Computed values

DFT (r2SCAN) predicts that a Zn atom (bonded to 4 O; to 5 O without the defect; 3.50 Å from the defect) at an O vacancy holding one H (charge -1; as H on metal; the missing O was bonded to 1 In, 2 Ga and 1 Zn; nearest metals Zn at 1.8 Å, Ga at 2.2 Å, Ga at 2.4 Å, In at 2.5 Å and Ga at 2.9 Å) in am-InGaZnO$_4$ (remark: such values missed their lab check; a learned potential made the glass; it may ionize in a larger cell; metals trap two of the electrons, and in HSE06 such forms are almost never as stable as charge +1; includes a lasting rearrangement of the glass) has a quadrupole coupling C_Q of ⁶⁷Zn of 23.0 MHz and a field-gradient asymmetry η of 0.34.